breaking of the Si–O bond by an aqueous OH⁻ ion in a Si(NH₂)₃-OSiH₃ cluster representing silicon oxynitride, 3 extra explicit H2O, [etchant] = 1 M, associative pathway / LC-ωPBE-D3(BJ)/SMD//B3LYP-D4 (remark: this method missed its lab check) / free energy of activation ΔG_act (25 °C, max. rise from reactants or any prior minimum): 72.1 kJ mol⁻¹ / log10(k_Eyring/s⁻¹) per bond at 25 °C with 1 mol/L etchant: 0.2
cleavage of the Ge–O bond by aqueous HF₂⁻ in the GeH₂(SiH₃)-OH cluster model of SiGe, 3 extra explicit H2O, [etchant] = 1 M, associative pathway / ωB97M-V/C-PCM//B3LYP-D4 (remark: this method missed its lab check) / free energy of activation ΔG_act (25 °C, max. rise from reactants or any prior minimum): 60.5 kJ mol⁻¹ / log10(k_Eyring/s⁻¹) per bond at 25 °C with 1 mol/L etchant: 2.2
aqueous cleavage of the Si-O bond of Si(CH3)3-OSi(OH)3 (a cluster model of a silylated oxide or low-k film) by OH⁻ with N(CH3)4⁺, 3 additional explicit water molecules, 1 M preassociated etchant, associative pathway / r2SCAN-D4/SMD//B3LYP-D4 (remark: this method missed its lab check) / free energy of activation ΔG_act (25 °C, max. rise from reactants or any prior minimum): 89.8 kJ mol⁻¹ / log10 of the Eyring rate constant per bond (s⁻¹) at 25 °C and 1 M preassociated etchant: -2.9
Si–N bond-breaking step in wet etching of silicon nitride by aqueous F⁻ (SiH-NH at one corner of a Si₄(NH)₆ cage cluster, H at the others), 3 extra explicit H2O, [etchant] = 1 M, associative pathway / r2SCAN-D4/SMD//B3LYP-D4 (remark: this method missed its lab check; ωB97M-V's Si-N barriers are far below those from measured etch rates) / free energy of activation ΔG_act (25 °C, max. rise from reactants or any prior minimum): 48.4 kJ mol⁻¹ / log10(k_Eyring/s⁻¹) per bond at 25 °C with 1 mol/L etchant: 4.3
aqueous oxidation of the Ge-Ge bond of GeH2(GeH3)-GeH3 (a cluster model of germanium) by H2O2 with HCl, 3 more explicit waters, c(etchant) = 1 mol/L, etchant preassembled, oxidation in one step / ωB97M-V/SMD//B3LYP-D4 (remark: this method missed its lab check; probably too high, as this functional overestimates saddles with a long O-O bond; ωB97M-V's barriers for Ge and SiGe are far above those from measured etch rates) / free energy of activation ΔG_act (25 °C, max. rise from reactants or any prior minimum): 155.0 kJ mol⁻¹ / log10 of the Eyring rate constant per bond (s⁻¹) at 25 °C and 1 M preassociated etchant: -14.4
aqueous-phase rupture of the Ti–N linkage in Ti(OH)₃-NHTi(OH)₃, a molecular model of surface-oxidised titanium nitride, by HF together with H₃O⁺, reactants plus 3 explicit H2O, preformed etchant complex conc. 1 M, incoming group attaches to the metal first / ωB97M-V/SMD//B3LYP-D4 (remark: this method missed its lab check; the metal has fewer neighbors than in many solids, so may react far more easily than its film; the metal may hold too few waters; ωB97M-V's barriers on metals are below measured ones; forms with a further bridge, which can be much lower, were left out) / free energy of activation ΔG_act (25 °C, max. rise from reactants or any prior minimum): 20.9 kJ mol⁻¹ / log10 of the Eyring rate constant per bond (s⁻¹) at 25 °C and 1 M preassociated etchant: 9.1
splitting of the Si–Si linkage in Si(SiH₃)(OH)₂-SiH₃ (a molecular model of silicon) by the combined action of HF and ethanoic acid in water, microsolvated by 3 additional H2O, c(preassociated etchant) = 1 mol/L, competing associative path, not the lowest path found / ωB97M-V/SMD//B3LYP-D4 (remark: this method missed its lab check) / free energy of activation ΔG_act (25 °C, max. rise from reactants or any prior minimum): 75.5 kJ mol⁻¹
the aqueous cleavage of the Ge-H bond of Ge(SiH3)3-H (a cluster model of SiGe) by HF2⁻, 3 further explicit waters, etchant at 1 mol/L, direct path with no adduct / PBE0-D3(BJ)/SMD//B3LYP-D4 (remark: this method missed its lab check; ωB97M-V's barriers for Ge and SiGe are far above those from measured etch rates) / free energy of activation ΔG_act (25 °C, max. rise from reactants or any prior minimum): 141.8 kJ mol⁻¹ / log10(k_Eyring/s⁻¹) per bond at 25 °C with 1 mol/L etchant: -12.0
aqueous cleavage of the Hf-O bond of Hf(OH)3-OZr(OH)3 (a cluster model of doped or mixed HfO2) by HF, microsolvated by 3 extra waters, 1 mol/L etchant, metal binds the entering ligand first / r2SCAN-D4/SMD//B3LYP-D4 (remark: this method missed its lab check; the metal has fewer neighbors than in many solids, so may react far more easily than its film; the metal may hold too few waters; ωB97M-V's barriers on metals are below measured ones; forms with a further bridge, which can be much lower, were left out) / free energy of activation ΔG_act (25 °C, max. rise from reactants or any prior minimum): 66.8 kJ mol⁻¹ / log10(k_Eyring/s⁻¹) per bond at 25 °C with 1 mol/L etchant: 1.1
the aqueous cleavage of the Si-O bond of Si(CH3)(OH)2-OSiH3 (a cluster model of a low-k organosilicate) by two HF, 3 further explicit waters, etchant at 1 mol/L, its parts already together, associative path / PBE0-D3(BJ)/SMD//B3LYP-D4 (remark: this method missed its lab check) / free energy of activation ΔG_act (25 °C, max. rise from reactants or any prior minimum): 72.2 kJ mol⁻¹ / log10 of the Eyring rate constant per bond (s⁻¹) at 25 °C and 1 M preassociated etchant: 0.1
the aqueous cleavage of the Si-N bond of Si(NHSiH3)F2-NHSiH3 (a cluster model of silicon nitride) by water (helped by H3PO4), 3 further explicit waters, etchant at 1 mol/L, associative path / PBE0-D3(BJ)/SMD//B3LYP-D4 (remark: this method missed its lab check; ωB97M-V's Si-N barriers are far below those from measured etch rates) / free energy of activation ΔG_act (25 °C, max. rise from reactants or any prior minimum): 64.4 kJ mol⁻¹ / log10(k_Eyring/s⁻¹) per bond at 25 °C with 1 mol/L etchant: 1.5
the aqueous cleavage of the Si-H bond of Si(GeH3)F2-H (a cluster model of SiGe) by OH⁻, 3 further explicit waters, etchant at 1 mol/L, associative path / LC-ωPBE-D3(BJ)/SMD//B3LYP-D4 (remark: this method missed its lab check; another path, with a much lower barrier, may be taken instead) / free energy of activation ΔG_act (25 °C, max. rise from reactants or any prior minimum): 79.6 kJ mol⁻¹ / log10(k_Eyring/s⁻¹) per bond at 25 °C with 1 mol/L etchant: -1.2
aqueous cleavage of the Si-N bond of Si(OPO(OH)2)(OH)2-NHSiH3 (a cluster model of nitride in phosphoric acid) by HF, 3 extra explicit H2O, [etchant] = 1 M, associative pathway / ωB97M-V/SMD//B3LYP-D4 (remark: this method missed its lab check; ωB97M-V's Si-N barriers are far below those from measured etch rates) / free energy of activation ΔG_act (25 °C, max. rise from reactants or any prior minimum): 23.5 kJ mol⁻¹ / log10(k_Eyring/s⁻¹) per bond at 25 °C with 1 mol/L etchant: 8.7
the aqueous oxidation of the Si-H bond of SiHF2-H by HO2⁻, 3 further explicit waters, etchant at 1 mol/L, an alternative to the lowest path found, multistep oxidation / DLPNO-CCSD(T)/CBS//B3LYP-D4 plus ωB97M-V/SMD solvation (remark: this method missed its lab check; rough, as a constrained structure stands in for a saddle) / free energy of activation ΔG_act (25 °C, max. rise from reactants or any prior minimum): 80.8 kJ mol⁻¹
Si–Si bond scission by NH₂O⁻ in water for the silicon model cluster Si(OH)₃–SiH₃, 3 extra explicit H2O, [etchant] = 1 M, associative pathway / LC-ωPBE-D3(BJ)/SMD//B3LYP-D4 (remark: this method missed its lab check; B3LYP-D4 and ωB97M-V disagree, so the saddle may be misplaced) / free energy of activation ΔG_act (25 °C, max. rise from reactants or any prior minimum): 56.7 kJ mol⁻¹ / log10(k_Eyring/s⁻¹) per bond at 25 °C with 1 mol/L etchant: 2.9
aqueous cleavage of the In-O bond of In(OH)2(H2O)-OZn(OH)(H2O)2 (a cluster model of an oxide of In, Ga, Zn or Sn, such as IGZO or ITO) by F⁻, explicit solvation by 3 extra H2O, etchant conc. 1 M, alternate mechanism to the lowest found, via initial addition of the new ligand to the metal / ωB97M-V/C-PCM//B3LYP-D4 (remark: this method missed its lab check; rough, as a constrained structure stands in for a saddle; the metal has fewer neighbors than in many solids, so may react far more easily than its film; the metal may hold too few waters; ωB97M-V's barriers on metals are below measured ones; forms with a further bridge, which can be much lower, were left out) / free energy of activation ΔG_act (25 °C, max. rise from reactants or any prior minimum): 46.8 kJ mol⁻¹
Si–O scission (cluster: Si(OSiH₃)(CH₃)₂-OSiH₃, model for: low-k OSG, etchant: HF, solvent: water), 3 extra explicit H2O, [etchant] = 1 M, associative pathway / r2SCAN-D4/SMD//B3LYP-D4 (remark: this method missed its lab check) / free energy of activation ΔG_act (25 °C, max. rise from reactants or any prior minimum): 82.1 kJ mol⁻¹ / log10(k_Eyring/s⁻¹) per bond at 25 °C with 1 mol/L etchant: -1.6
aqueous cleavage of the Si-O bond of Si(CH=CH2)(OH)2-OSiH3 (a cluster model of a low-k film or a silane's monolayer) by H3PO4, 3 extra explicit H2O, [etchant] = 1 M, associative pathway / LC-ωPBE-D3(BJ)/SMD//B3LYP-D4 (remark: this method missed its lab check) / free energy of activation ΔG_act (25 °C, max. rise from reactants or any prior minimum): 80.7 kJ mol⁻¹ / log10(k_Eyring/s⁻¹) per bond at 25 °C with 1 mol/L etchant: -1.3
aqueous Si(OH)₃-CH₂SiH₃ + HF reaction (Si-C cleavage, SiC or SiCO cluster model), with 4 extra explicit water molecules and 1 M etchant, via an associative route other than the lowest route identified / ωB97M-V/C-PCM//B3LYP-D4 (remark: this method missed its lab check) / free energy of activation ΔG_act (25 °C, max. rise from reactants or any prior minimum): 171.7 kJ mol⁻¹
aqueous cleavage of the B-O bond of [B(OH)3-OSiH3]⁻ (a cluster model of borosilicate glass) by water (helped by H3PO4), 3 more waters included explicitly, 1 mol dm⁻³ etchant, proceeds dissociatively / ωB97M-V/SMD//B3LYP-D4 (remark: this method missed its lab check) / free energy of activation ΔG_act (25 °C, max. rise from reactants or any prior minimum): 41.4 kJ mol⁻¹ / log10(k_Eyring/s⁻¹) per bond at 25 °C with 1 mol/L etchant: 5.5
bond-breaking attack by aqueous F⁻ on the Si–O bond of the Sn-silicate model cluster Si(OH)₃–OSn(OH)₃, 3 extra explicit H2O, [etchant] = 1 M, associative pathway / LC-ωPBE-D3(BJ)/SMD//B3LYP-D4 (remark: this method missed its lab check; the metal has fewer neighbors than in many solids, so may react far more easily than its film; the metal may hold too few waters; forms with a further bridge, which can be much lower, were left out) / free energy of activation ΔG_act (25 °C, max. rise from reactants or any prior minimum): 60.1 kJ mol⁻¹ / log10(k_Eyring/s⁻¹) per bond at 25 °C with 1 mol/L etchant: 2.3
oxidation by aqueous HO₂⁻ of the Ge–Ge bond in germanium modeled as a GeH(GeH₃)₂–GeH₃ cluster, oxidation in a single elementary step, 1 molar etchant, 3 more waters included explicitly / PBE0-D3(BJ)/SMD//B3LYP-D4 (remark: this method missed its lab check; ωB97M-V's barriers for Ge and SiGe are far above those from measured etch rates) / free energy of activation ΔG_act (25 °C, max. rise from reactants or any prior minimum): 109.8 kJ mol⁻¹ / log10(k_Eyring/s⁻¹) per bond at 25 °C with 1 mol/L etchant: -6.4
breaking of the silicon–silicon bond in Si(GeH₃)(SiH₃)(OH)-SiH₃ (a molecular model of SiGe) by the F⁻ ion in water, with 3 extra explicit water molecules and 1 M etchant, via an associative route other than the lowest route identified / ωB97M-V/SMD//B3LYP-D4 (remark: this method missed its lab check) / free energy of activation ΔG_act (25 °C, max. rise from reactants or any prior minimum): 70.1 kJ mol⁻¹
Si–N bond cleavage in Si(NH₂)₃-N(SiH₃)₂ (silicon nitride cluster model) via acid hydrolysis with aqueous H₃O⁺, 3 extra explicit H2O, [etchant] = 1 M, associative pathway / r2SCAN-D4/SMD//B3LYP-D4 (remark: this method missed its lab check; probably overstates the barrier, as another protonated group would leave first; ωB97M-V's Si-N barriers are far below those from measured etch rates) / free energy of activation ΔG_act (25 °C, max. rise from reactants or any prior minimum): 70.3 kJ mol⁻¹ / log10(k_Eyring/s⁻¹) per bond at 25 °C with 1 mol/L etchant: 0.5